Computed values

Compound  System  Functional  Remark  Result
N at an O vacancy near the interface of La-doped HfO2/SiO2 on Si(001)  0.2 Å into the amorphous HfO2 from interface 2, the first interface of SiO2 with HfO2  HSE06 hybrid DFT  one site in one model; one charge is only metastable; this method missed its lab check  transition level above valence band of Si (+1/0) -1.59 eV; transition level above valence band of Si (0/-1) -0.30 eV
near-interface Si vacancy bearing 4 H atoms in the Si4O5N2/Si(001) stack  1.0 Å into the Si from interface 1  HISS  one site in one model; one charge is only metastable; the defect moves or rebonds away from this site; the same calculation in HSE06 missed its lab check  transition level above valence band of Si (+1/0) -0.76 eV
near-interface Si vacancy at SiO2 on Si(001) (model 3)  2.1 Å into the Si from interface 1, at a site bonded to 4 Si  HSE06 hybrid DFT  one site in one model; one charge is only metastable; the defect moves or rebonds away from this site; includes a wider rearrangement of the stack; its rebonding leaves an atom further out short of a bond; this method missed its lab check  transition level above valence band of Si (+2/+1) -0.10 eV; transition level below conduction band of Si (+2/+1) 1.23 eV; transition level above valence band of amorphous SiO2 (+2/+1) 3.32 eV; transition level below conduction band of amorphous SiO2 (+2/+1) 4.15 eV; transition level above valence band of Si (-1/-2) 1.45 eV; transition level below conduction band of Si (-1/-2) -0.32 eV
a Si vacancy with added H near the interface of Si3N4 on Si(001)  1.2 Å into the Si from interface 1  HISS  one site in one model; one charge is only metastable; the same calculation in HSE06 missed its lab check  transition level above valence band of Si (-2/-3) 2.89 eV
Si vacancy near the Si2N2O/Si(001) interface  0.9 Å into the Si from interface 2, at a site bonded to 1 N + 1 O + 2 Si  HSE06 hybrid DFT  one site in one model; the carrier is trapped on other atoms nearby; a broken-symmetry spin state; this method missed its lab check  transition level above valence band of Si (0/-1) 0.79 eV; transition level below conduction band of Si (0/-1) 0.34 eV; transition level above valence band of amorphous Si2N2O (0/-1) 2.57 eV; transition level below conduction band of amorphous Si2N2O (0/-1) 2.44 eV
interstitial hydrogen near the interface between HfO2 and Si(001)  0.5 Å into the Si from interface 2, the lower (001) face of Si against HfO2, bonded to 1 O at charge +1, bonded to 2 Hf at charge -1  HSE06 hybrid DFT  one site in one model; its depth differs with its charge; this method missed its lab check  transition level above valence band of Si (+1/-1) 0.89 eV; transition level below conduction band of Si (+1/-1) 0.24 eV; transition level above valence band of amorphous HfO2 (+1/-1) 3.75 eV; transition level below conduction band of amorphous HfO2 (+1/-1) 1.80 eV